First-principles data

compound & theory & remark & adsorption energy difference between the foot of the step and the terrace (step minus terrace, negative if the step is favored) [eV] \\
\hline
isolated Cu adatom at an Al-alloyed close-packed step edge on Cu(100) (Al in alternate edge sites) & DFT-PBEsol & the added element's arrangement is assumed & -0.417 \\
single Ru adatom at a B step (with a triangular microfacet) of Ru(0001), with Cu in every third edge site & DFT-PBEsol & functionals disagree on its spin; the added element's arrangement is assumed & -0.621 \\
a single Ir adatom at an A step (with a square microfacet) of Ir(111) & r2SCAN+rVV10 & - & -1.717 \\
isolated Cu atom adsorbed at the B-type ledge of Au(111) (triangular microfacet geometry) & r2SCAN+rVV10 & - & -0.659 \\